Crystal & Symmetry & Case & Functional & Remark & Result & experiment \\
\hline
Ce2Cl4F & Ama2, #40 & - & r2SCAN+U & - & energy gain of the most stable altermagnetic configuration over the lowest non-altermagnetic one -0.9 meV per magnetic atom & - \\
Pt4CuSb3 & C2 & - & r2SCAN+rVV10 & - & magnetic moment per atom 0.00 μB per atom & - \\
ScCoPdIn & P4/nmm & - & r2SCAN+rVV10 & - & formation enthalpy -0.58 eV atom⁻¹ & - \\
ZrO2 & P42/nmc & - & G0W0 with the Bethe-Salpeter equation (from r2SCAN) & estimated for the indirect exciton, with the direct one at 5.77 eV & computed G0W0+BSE optical gap 5.68 eV & band gap = 5.8 eV (tetragonal) \\
HgNi3O8Sb & R-3m, #166 & start: HSE06 & spin-polarised G₀W₀@HSE06 (with r2SCAN+U's spin-orbit coupling added) & - & Eg (HSE06+G0W0+SOC) 1.69 eV; conduction-band-edge exchange splitting ΔEex (G₀W₀/HSE06 + SOC) 0.23 eV; separation between the CBM and the lowest empty d state in spin-orbit-corrected one-shot GW starting from HSE06 0.00 eV & - \\
WFeB (tungsten iron boride) & Pnma, #62 & (103) slab & r2SCAN & - & electron work function 4.54 eV & - \\
Mg-Ni-Al compound MgNiAl5 & P4/mmm, #123 & - & r2SCAN & - & formation enthalpy -0.19 eV atom⁻¹ & - \\
CoHfS3 (cobalt hafnium sulfide) & R-3, #148 & - & r2SCAN+rVV10 & - & largest atom-resolved magnetic moment 2.39 μB; Js 0.00 T; energy of the lowest non-ferromagnetic order relative to the ferromagnetic state -39 meV per magnetic atom & - \\